vacuum-separated ZrO2 (100) slab containing 6 cation planes and constructed from the antipolar orthorhombic structure (space group Pbca), 1 adsorbed H2O per face per 27 Å² surface unit cell, indices based on a 10.1 × 5.3 × 5.1 Å unit cell / PBEsol on r2SCAN+rVV10 geometries (remark: not checked against measurements) / excess energy over the bulk monoclinic (P21/c) polymorph and free H2O molecules at 0 K: 234.0 meV per cation / ΔE_bulk of the parent phase relative to the m-phase (P21/c): 41.0 meV per cation
a free-standing (001) film of 6 cation layers cut from antipolar orthorhombic (Pbca) Hf0.5Zr0.5O2, indexed on a 10.0 × 5.2 × 5.1 Å cell, Hf and Zr in alternate planes, with 2 H2O taken up on each face per 53 Å² cell / r2SCAN+rVV10 (remark: not checked against measurements) / excess energy over the bulk monoclinic (P21/c) polymorph and free H2O molecules at 0 K: 194.4 meV per cation / ΔE_bulk of the parent phase relative to the m-phase (P21/c): 22.0 meV per cation
vacuum-separated HfO2 (110) slab containing 4 cation planes and constructed from the tetragonal structure (space group P42/nmc), 2 adsorbed H2O per face per 26 Å² surface unit cell, indices based on a 3.6 × 3.6 × 5.2 Å unit cell / r2SCAN+rVV10 (remark: not checked against measurements) / excess energy over the bulk monoclinic (P21/c) polymorph and free H2O molecules at 0 K: 26.9 meV per cation / ΔE_bulk of the parent phase relative to the m-phase (P21/c): 127.8 meV per cation